Calculated properties

tetragonal Al5Rh4Ta [P4/mmm] was studied in DFT-PBEsol (remark: without LO-TO splitting), where its highest Γ-point phonon frequency equals 406 cm^-1.
tetragonal Co4Ge4ScSn2 [I-42m] was studied in DFT-PBEsol (remark: without LO-TO splitting), where its highest Γ-point phonon frequency equals 330 cm^-1.
tetragonal Fe5PdPt4 [P4/mmm] was studied in EAM (force field) (remark: without LO-TO splitting), where its highest Γ-point phonon frequency equals 237 cm^-1.
BaSeS [Cmcm] was studied in PET-OMat-S+D3(BJ) (machine-learned potential) (remark: without LO-TO splitting), where its highest Γ-point phonon frequency equals 352 cm^-1.
trigonal BaSiSnSrZn2 [P3m1] was studied in DFT-PBEsol (remark: without LO-TO splitting), where its highest Γ-point phonon frequency equals 240 cm^-1.
Within MACE-MPA-0 (machine-learned potential), cubic CoMnRhSi [F-43m] (remark: without LO-TO splitting) is found to have a highest Γ-point phonon frequency of 291 cm^-1.
BeZnTe2 [P3m1] was studied in MACE-MPA-0 (machine-learned potential) (remark: without LO-TO splitting), where its highest Γ-point phonon frequency equals 462 cm^-1.
orthorhombic AuLaSiZn2 [Imm2] was studied in DFT-PBEsol (remark: without LO-TO splitting), where its highest Γ-point phonon frequency equals 315 cm^-1.
Within PET-OMat-S (machine-learned potential), Co2Pt5Ni3 [C2/m] (remark: without LO-TO splitting) is found to have a highest Γ-point phonon frequency of 230 cm^-1.
tetragonal CoSiTa4 [I422] was studied in DFT-PBEsol (remark: without LO-TO splitting), where its highest Γ-point phonon frequency equals 429 cm^-1.
Within PET-OMat-S (machine-learned potential), tetragonal AsFe2Ni [I4/mmm] (remark: without LO-TO splitting) is found to have a highest Γ-point phonon frequency of 253 cm^-1.
tetragonal Pt7Ti [I4/mmm] was studied in DFT-PBEsol (remark: without LO-TO splitting), where its highest Γ-point phonon frequency equals 230 cm^-1.
Ti3Cu4Al2 [P-3m1] was studied in SevenNet-l3i5 (machine-learned potential) (remark: without LO-TO splitting), where its highest Γ-point phonon frequency equals 306 cm^-1.
monoclinic Cd5SSe2Te2 [Cm] was studied in Stillinger-Weber (force field) (remark: without LO-TO splitting), where its highest Γ-point phonon frequency equals 351 cm^-1.
orthorhombic AlInS2Se [Cmc21] was studied in PET-OMAD-S+D3(BJ) (machine-learned potential) (remark: without LO-TO splitting), where its highest Γ-point phonon frequency equals 480 cm^-1.
Within DFT-PBEsol, cubic F6ReSr [Fm-3m] (remark: without LO-TO splitting) is found to have a highest Γ-point phonon frequency of 650 cm^-1.
Within PET-OMat-S (machine-learned potential), monoclinic Br2Cl4Tl2Zr [C2/m] (remark: without LO-TO splitting) is found to have a highest Γ-point phonon frequency of 290 cm^-1.
Within DFT-PBEsol, hexagonal Ca2Ge3Pd6 [P-62m] (remark: without LO-TO splitting) is found to have a highest Γ-point phonon frequency of 245 cm^-1.
Within DFT-PBEsol, Pt7Ag2 [P-31m] (remark: without LO-TO splitting) is found to have a highest Γ-point phonon frequency of 195 cm^-1.
cubic Ga2PdRu [Fm-3m] was studied in DFT-PBEsol (remark: without LO-TO splitting), where its highest Γ-point phonon frequency equals 196 cm^-1.
Within PET-OMat-S (machine-learned potential), NiAuSn4 [P4/mmm] (remark: without LO-TO splitting) is found to have a highest Γ-point phonon frequency of 145 cm^-1.
Within DFT-PBEsol, tetragonal CaS4Sr3 [P4/mmm] (remark: without LO-TO splitting) is found to have a highest Γ-point phonon frequency of 278 cm^-1.
Within DFT-PBEsol, RbBaHgBi [F-43m] (remark: without LO-TO splitting) is found to have a highest Γ-point phonon frequency of 89 cm^-1.
Within PET-OMat-S (machine-learned potential), hexagonal Co7Fe [P-6m2] (remark: without LO-TO splitting) is found to have a highest Γ-point phonon frequency of 269 cm^-1.
tetragonal AuCuIn4 [P4/mmm] was studied in MACE-MPA-0 (machine-learned potential) (remark: without LO-TO splitting), where its highest Γ-point phonon frequency equals 136 cm^-1.
Within DFT-PBEsol, Sr5Ga2 [C2/c] (remark: without LO-TO splitting) is found to have a highest Γ-point phonon frequency of 132 cm^-1.
Within PET-OMat-S (machine-learned potential), ScZr5Ru4 [P4/mmm] (remark: without LO-TO splitting) is found to have a highest Γ-point phonon frequency of 258 cm^-1.
YNiCu [Pmma] was studied in DFT-PBEsol (remark: without LO-TO splitting), where its highest Γ-point phonon frequency equals 265 cm^-1.
Within DFT-PBEsol, monoclinic Mo4Nb4W3 [C2/m] (remark: without LO-TO splitting) is found to have a highest Γ-point phonon frequency of 254 cm^-1.
Within DFT-PBEsol, Ag6Al [R-3] (remark: without LO-TO splitting) is found to have a highest Γ-point phonon frequency of 198 cm^-1.
Within PET-OMat-S (machine-learned potential), SrCuAs [P-6m2] (remark: without LO-TO splitting) is found to have a highest Γ-point phonon frequency of 196 cm^-1.
tetragonal CaPd2Zn2 [I4/mmm] was studied in DFT-PBEsol (remark: without LO-TO splitting), where its highest Γ-point phonon frequency equals 239 cm^-1.